DFT results

[DFT (r2SCAN)] BeO (P63mc, No. 186), cleavage on the (10-10) plane, B4 structure, cut through a 1.56 Å interplanar gap, each side ending in Be and O atoms: broken-bond density = 17.0 per nm², longitudinal elastic constant normal to the plane = 454 GPa
[DFT (r2SCAN)] Ti2AlC (P63/mmc), cleavage on the (0001) plane, MAX-phase structure, cut between atomic planes 2.28 Å apart, with Ti outermost on one side and Al on the other: broken-bond density = 37.1 per nm², longitudinal elastic constant normal to the plane = 293 GPa